Simulation summary

crystal & symmetry & functional & result \\
\hline
Ir1 Te5 Y6 & C2/m & r²SCAN+rVV10 & average partial charge on yttrium by Bader partitioning 1.70 e; average partial charge on iridium by Bader partitioning -3.11 e; average partial charge on tellurium by Bader partitioning -1.42 e \\
Cd3 Cl8 Rb2 & C2/m & r²SCAN+rVV10 & average partial charge on rubidium by Bader partitioning 0.88 e; average partial charge on cadmium by Bader partitioning 1.23 e; average partial charge on chlorine by Bader partitioning -0.68 e \\
Hg1 Mg1 O8 S2 & C2/m & r²SCAN & average partial charge on magnesium by Bader partitioning 1.80 e; average partial charge on mercury by Bader partitioning 1.27 e; average partial charge on sulfur by Bader partitioning 4.11 e; average partial charge on oxygen by Bader partitioning -1.41 e \\
Cs2AgLaBr6 & Fm-3m & r²SCAN+rVV10 & average partial charge on cesium by Bader partitioning 0.88 e; average partial charge on silver by Bader partitioning 0.56 e; average partial charge on lanthanum by Bader partitioning 1.97 e; average partial charge on bromine by Bader partitioning -0.71 e \\
Ag1 Cd1 Cu1 Si1 Te4 & I$\bar{4}$ & r²SCAN+rVV10 & average partial charge on silver by Bader partitioning 0.11 e; average partial charge on copper by Bader partitioning 0.21 e; average partial charge on cadmium by Bader partitioning 0.60 e; average partial charge on silicon by Bader partitioning 0.85 e; average partial charge on tellurium by Bader partitioning -0.44 e \\
F2 K1 N1 O1 & Pnma & r²SCAN & average partial charge on potassium by Bader partitioning 0.90 e; average partial charge on nitrogen by Bader partitioning 0.86 e; average partial charge on oxygen by Bader partitioning -0.41 e; average partial charge on fluorine by Bader partitioning -0.67 e \\
La5 Ni4 & C2/m & r²SCAN & average partial charge on lanthanum by Bader partitioning 0.98 e; average partial charge on nickel by Bader partitioning -1.22 e \\
La3Ir2PdSn3 & P-62m & r²SCAN & average partial charge on lanthanum by Bader partitioning 1.46 e; average partial charge on iridium by Bader partitioning -1.57 e; average partial charge on palladium by Bader partitioning -0.97 e; average partial charge on tin by Bader partitioning -0.08 e \\
As3 Ca1 Ni5 & Cmcm & r²SCAN & average partial charge on calcium by Bader partitioning 1.44 e; average partial charge on nickel by Bader partitioning 0.02 e; average partial charge on arsenic by Bader partitioning -0.52 e \\
Ba1 Ga1 Ru1 Zn2 & P4/mmm & r²SCAN & average partial charge on barium by Bader partitioning 1.29 e; average partial charge on ruthenium by Bader partitioning -1.01 e; average partial charge on zinc by Bader partitioning -0.09 e; average partial charge on gallium by Bader partitioning -0.09 e \\
I2 S2 Sr3 & C2/m & r²SCAN+rVV10 & average partial charge on strontium by Bader partitioning 1.53 e; average partial charge on sulfur by Bader partitioning -1.50 e; average partial charge on iodine by Bader partitioning -0.79 e \\
ZrTaS4 & C2/m & r²SCAN+rVV10 & average partial charge on zirconium by Bader partitioning 2.08 e; average partial charge on tantalum by Bader partitioning 2.05 e; average partial charge on sulfur by Bader partitioning -1.03 e \\
Au1 Ba1 Sn2 & C2/c & r²SCAN & average partial charge on barium by Bader partitioning 1.27 e; average partial charge on gold by Bader partitioning -1.03 e; average partial charge on tin by Bader partitioning -0.12 e \\
Ni4AlSi & C2/m & r²SCAN & average partial charge on nickel by Bader partitioning -0.65 e; average partial charge on aluminum by Bader partitioning 2.01 e; average partial charge on silicon by Bader partitioning 0.58 e \\
Co13 Fe2 & P$\bar{1}$ & r²SCAN & average partial charge on iron by Bader partitioning 0.26 e; average partial charge on cobalt by Bader partitioning -0.04 e \\
I5 Li1 Rb1 Y1 & C2/c & r²SCAN+rVV10 & average partial charge on rubidium by Bader partitioning 0.85 e; average partial charge on lithium by Bader partitioning 0.89 e; average partial charge on yttrium by Bader partitioning 1.99 e; average partial charge on iodine by Bader partitioning -0.75 e \\
Ga5 Ni2 Zr1 & I4/mmm & r²SCAN & average partial charge on zirconium by Bader partitioning 1.28 e; average partial charge on nickel by Bader partitioning -0.39 e; average partial charge on gallium by Bader partitioning -0.10 e \\
In6 La5 Sr1 & Immm & r²SCAN & average partial charge on strontium by Bader partitioning 1.26 e; average partial charge on lanthanum by Bader partitioning 1.20 e; average partial charge on indium by Bader partitioning -1.21 e \\
Ga1 In10 Sn4 & I4/m & r²SCAN & average partial charge on indium by Bader partitioning 0.18 e; average partial charge on gallium by Bader partitioning -0.35 e; average partial charge on tin by Bader partitioning -0.36 e \\
Co1 H3 Yb1 & Pm$\bar{3}$m & r²SCAN & average partial charge on ytterbium by Bader partitioning 1.45 e; average partial charge on cobalt by Bader partitioning 0.17 e; average partial charge on hydrogen by Bader partitioning -0.54 e \\
CuC4ONH7Cl & C2/m & r²SCAN+rVV10 & average partial charge on nitrogen by Bader partitioning -1.08 e; average partial charge on hydrogen by Bader partitioning 0.04 e; average partial charge on copper by Bader partitioning 0.75 e; average partial charge on carbon by Bader partitioning 0.47 e; average partial charge on oxygen by Bader partitioning -1.19 e; average partial charge on chlorine by Bader partitioning -0.67 e \\
IrSnAs & P21/c & r²SCAN & average partial charge on iridium by Bader partitioning -0.76 e; average partial charge on tin by Bader partitioning 0.75 e; average partial charge on arsenic by Bader partitioning 0.01 e \\
Ag1 Cl3 Cs2 & Pnma & r²SCAN+rVV10 & average partial charge on cesium by Bader partitioning 0.86 e; average partial charge on silver by Bader partitioning 0.52 e; average partial charge on chlorine by Bader partitioning -0.75 e \\
Cs1 F7 Rb2 Ti1 & P4/mbm & r²SCAN & average partial charge on cesium by Bader partitioning 0.93 e; average partial charge on rubidium by Bader partitioning 0.91 e; average partial charge on titanium by Bader partitioning 2.53 e; average partial charge on fluorine by Bader partitioning -0.76 e \\
NbPd2Au6 & C2/m & r²SCAN & average partial charge on niobium by Bader partitioning 1.60 e; average partial charge on palladium by Bader partitioning -0.12 e; average partial charge on gold by Bader partitioning -0.23 e \\
MnAuF6 & C2/c & r²SCAN+U & average partial charge on manganese by Bader partitioning 2.24 e; average partial charge on gold by Bader partitioning 1.36 e; average partial charge on fluorine by Bader partitioning -0.60 e \\
Cu2S & Imm2 & r²SCAN & average partial charge on copper by Bader partitioning 0.44 e; average partial charge on sulfur by Bader partitioning -0.88 e \\
H8 K5 Mn1 & Cmmm & r²SCAN & average partial charge on potassium by Bader partitioning 0.80 e; average partial charge on manganese by Bader partitioning 0.97 e; average partial charge on hydrogen by Bader partitioning -0.62 e \\
BaCu8As4 & I4/m & r²SCAN & average partial charge on barium by Bader partitioning 1.37 e; average partial charge on copper by Bader partitioning 0.18 e; average partial charge on arsenic by Bader partitioning -0.70 e \\
Rb6ZnTe4 & P63mc & r²SCAN+rVV10 & average partial charge on rubidium by Bader partitioning 0.76 e; average partial charge on zinc by Bader partitioning 0.57 e; average partial charge on tellurium by Bader partitioning -1.29 e \\
C18H12N6O4Zn & C2 & r²SCAN+rVV10 & average partial charge on zinc by Bader partitioning 1.33 e; average partial charge on carbon by Bader partitioning 0.45 e; average partial charge on oxygen by Bader partitioning -1.26 e; average partial charge on nitrogen by Bader partitioning -1.00 e; average partial charge on hydrogen by Bader partitioning 0.13 e \\
Cu1 F1 S2 & C222$_{1}$ & r²SCAN+rVV10 & average partial charge on copper by Bader partitioning 0.91 e; average partial charge on sulfur by Bader partitioning -0.08 e; average partial charge on fluorine by Bader partitioning -0.74 e \\